Computed values

We ran optB88-vdW//r2SCAN+rVV10 on a full inhibitor layer of pyrrole (bound by pyrrole + OH* → C4H4N* + H2O) on OH-terminated amorphous HfO₂ (6.7 OH nm⁻²) (1.19 nm² cell, 3.3 molecules per nm²) (remark: r2SCAN+rVV10 missed its lab check on layers' densities and losses; one patch of a glass that a learned potential made; the full layer is unfavourable at 200 °C and 100 Pa) and found that its average reaction energy per molecule is 0.40 eV and its ΔE_rxn for re-adsorbing the most weakly bound molecule is 0.45 eV.

We ran optB88-vdW//r2SCAN+rVV10 on a full inhibitor layer of 1,2,4-triazole (bound by triazole → C2H3N3*) on bare Ru(0001) surface (1.57 nm² cell, 3.8 molecules per nm²) (remark: r2SCAN+rVV10 missed its lab check on layers' densities and losses) and found that its average reaction energy per molecule is -2.95 eV and its ΔE_rxn for re-adsorbing the most weakly bound molecule is -2.94 eV.